Simulation summary

r2SCAN predicts that a (11-20)-oriented surface of hexagonal Fe<sub>3</sub>Sc<sub>2</sub>Si (P6<sub>3</sub>/mmc, hexagonal) has a surface energy of 2.12 J/m2.
r2SCAN+rVV10 predicts that tetragonal InGaSb<sub>2</sub>(100) [zincblende (110)] on an orthorhombic YScO<sub>3</sub>(100) substrate has a work of separation of 0.698 J/m², a shortest distance across of 1.87 Å and an interface dipole of 0.876 eV.
r2SCAN+rVV10 gives hexagonal ScB<sub>2</sub>(0001) on a cubic InP(111)B substrate (remark: this method failed a lab check: work of separation) a work of separation of 3.23 J/m².
r2SCAN+rVV10 predicts that Pm-3n Cr3Si(100) on Cmcm LaRh(010) has a work of separation of 2.54 J/m², a shortest distance across of 2.40 Å and a contact potential of 1.23 eV.
r2SCAN+rVV10 with HSE06 band edges gives R-3c Ga2O3(0001) on P63mc CdSe(0001)A a valence offset (film less substrate) of -1.88 eV and a conduction offset (film less substrate) of 1.29 eV.
r2SCAN+rVV10 with HSE06 band edges gives the hexagonal GaN(11-20)/tetragonal Si<sub>3</sub>Ge(112) [diamond structure (110)] heterojunction a valence offset (film less substrate) of -1.88 eV and a conduction offset (film less substrate) of 0.496 eV.
r2SCAN+rVV10 with HSE06 band edges gives Fm-3m Rh(111) on R-3m CsICl2(11-20) (remark: this method failed a lab check: a barrier's change between two metals on one substrate) an electron barrier of 2.28 eV and a hole barrier of 0.927 eV.
r2SCAN+rVV10 predicts that tetragonal SrTiN<sub>2</sub>(001) on an orthorhombic Ba<sub>2</sub>In<sub>2</sub>O<sub>5</sub>(100) substrate has a work of separation of 1.44 J/m², a shortest distance across of 2.14 Å and an interface dipole of -1.42 eV.